First-principles data

Ac1 Ba1 Fe2 O5 [P4/mmm, no. 123]
functional: r²SCAN
strain at the best match to Fe(001) that keeps its symmetry: 1.3 %
smallest cell that fits Fe(001) within 2%: 16 Å²
strain at the best simple match to Fe(001) that keeps its symmetry: 1.3 %
strain at the best simple match to Fe(001): 1.3 %